First-principles data

Zn2SnO4 (P4122) with 6.25% Ge substitution for Zn (1.5×10²¹ cm⁻³), periodically repeated neutral dopants, site with 4 O neighbors and point symmetry 2, r2SCAN lattice constants of the pristine host, no SOC by LAK on r2SCAN geometries (remark: not checked against measurements; another form is close in energy, and other methods may prefer it) -> calculated mean energy of the Ge s level in the gap (above the valence band edge) 1.89 eV, calculated bottom of the Ge s level in the gap (above the valence band edge) 1.78 eV, calculated top of the Ge s level in the gap (above the valence band edge) 1.94 eV, filling of the Ge s level in the gap 100 %, share on Ge of the Ge s level in the gap 29 %